Calculated properties

Task: estimate the PBEsol result for C<sub>8</sub>Si<sub>5</sub>Ti<sub>3</sub> (space group P3m1, #156).
Answer: ΔE<sub>f</sub> -0.13 eV atom⁻¹

Q: What does LAK give for MoRh (space group P4/mmm)?
A: The ΔE<sub>f</sub> is -0.13 eV atom⁻¹.

Q: What does r2SCAN give for InLi<sub>2</sub>Mg (space group Fm-3m, #225)?
A: The ΔE<sub>f</sub> is -0.27 eV atom⁻¹.

Q: What does LDA give for Co3Ag2Cu3 (space group P3m1) (remark: doubtful: it includes the strain energy of another functional's geometry)?
A: The ΔE<sub>f</sub> is 0.24 eV atom⁻¹.

Q: What does rMS-RPBEl give for Mg3ZnS3Te (space group Pm) (remark: doubtful: the cell isn't fully relaxed)?
A: The ΔE<sub>f</sub> is -1.13 eV atom⁻¹.

Q: What does PBEsol give for InTi<sub>8</sub> (space group I4/mmm, #139)?
A: The ΔE<sub>f</sub> is -0.06 eV atom⁻¹.

Task: estimate the PET-OMAD-S (machine-learned potential) result for Au<sub>6</sub>InMg (space group P-6m2, #187).
Answer: ΔE<sub>f</sub> -0.27 eV atom⁻¹

Task: estimate the r²SCAN-L result for AsIrTe (space group Pmn2<sub>1</sub>, #31).
Answer: ΔE<sub>f</sub> -0.43 eV atom⁻¹

Q: What does SOGGA give for Mg<sub>4</sub>PbS<sub>2</sub>Se<sub>2</sub>Te (space group Cm, #8)?
A: The ΔE<sub>f</sub> is -1.02 eV atom⁻¹.

Task: estimate the PET-OMAD-S (machine-learned potential) result for AgCuIn<sub>2</sub>S<sub>4</sub> (space group I-4, #82).
Answer: ΔE<sub>f</sub> -0.47 eV atom⁻¹

Task: estimate the PET-OMat-S (machine-learned potential) result for W3Si4 (space group I4/mmm).
Answer: ΔE<sub>f</sub> -0.30 eV atom⁻¹

Task: estimate the r2SCAN result for Be<sub>4</sub>IrTl (space group F-43m, #216).
Answer: ΔE<sub>f</sub> 0.02 eV atom⁻¹

Task: estimate the r²SCAN+SOC result for AlBaPdSr (space group R3m, #160).
Answer: ΔE<sub>f</sub> -0.47 eV atom⁻¹

Task: estimate the PET-OMat-S (machine-learned potential) result for PdZn<sub>3</sub> (space group Cmcm, #63).
Answer: ΔE<sub>f</sub> -0.31 eV atom⁻¹

Task: estimate the r2SCAN result for SbSc<sub>2</sub>Sn (space group R-3m, #166).
Answer: ΔE<sub>f</sub> -0.80 eV atom⁻¹

Q: What does PBEsol give for AgAlTe2 (space group P-4m2)?
A: The ΔE<sub>f</sub> is -0.27 eV atom⁻¹.

Q: What does r2SCAN give for Cd<sub>2</sub>Pt<sub>3</sub> (space group P-3m1, #164)?
A: The ΔE<sub>f</sub> is -0.18 eV atom⁻¹.

Q: What does WC give for Ti2PtNiSi2 (space group Pmn21) (remark: doubtful: it includes the strain energy of another functional's geometry)?
A: The ΔE<sub>f</sub> is -0.98 eV atom⁻¹.

Task: estimate the MACE-MPA-0 (machine-learned potential) result for Ca<sub>2</sub>ClO<sub>3</sub>Sc (space group P4/nmm, #129).
Answer: ΔE<sub>f</sub> -3.11 eV atom⁻¹

Task: estimate the r2SCAN result for AlAs<sub>2</sub>In<sub>3</sub>P<sub>2</sub> (space group R3m, #160).
Answer: ΔE<sub>f</sub> -0.43 eV atom⁻¹

Task: estimate the PET-MAD-S 1.6 (machine-learned potential) result for K<sub>3</sub>Lu<sub>3</sub>S<sub>5</sub>Se (space group P31m, #157).
Answer: ΔE<sub>f</sub> -2.11 eV atom⁻¹

Q: What does HSE06 give for IrNbNi<sub>2</sub>Ta<sub>2</sub> (space group I4mm, #107)?
A: The ΔE<sub>f</sub> is -0.26 eV atom⁻¹.

Task: estimate the LDA result for Al<sub>3</sub>Si<sub>3</sub>Y<sub>2</sub> (space group Pmmm, #47).
Answer: ΔE<sub>f</sub> -0.40 eV atom⁻¹

Task: estimate the HSE06 result for AgMgNaS<sub>4</sub>Sn (space group I-4, #82).
Answer: ΔE<sub>f</sub> -0.87 eV atom⁻¹